Calculated properties

| compound | symmetry | system | method | remark | core-level Hf 4f binding-energy shift (relative to the perfect crystal) [eV] |
|---|---|---|---|---|---|
| HfZrO4 (hafnium zirconium oxide) | Pc, No. 7 | Ga(Hf)-N(O), polar orthorhombic phase, Hf and Zr in alternate (001) planes, charge -2, on the O site with 2 Hf at 2.12 to 2.24 Å and 2 Zr at 2.15 to 2.26 Å, atom: Hf with 6 O at 2.04 to 2.30 Å and 1 N at 2.19 Å, 2.2 Å from the defect | HSE06 ΔSCF on r²SCAN geometries | such values missed their lab check, which had only other elements; the frozen core may make Hf's shifts 10 to 20% too large | -0.78 |